Computed values

Formula; Space group; Theory; Remark; Energy of mixing from Hf2TiS6 and Hf2TiSe6 in the C2/m structure [meV/atom]
Hf2TiSe5S; Cm; r²SCAN+D3(BJ); doubtful: the cell and its end members may not have kept one structure; 6.506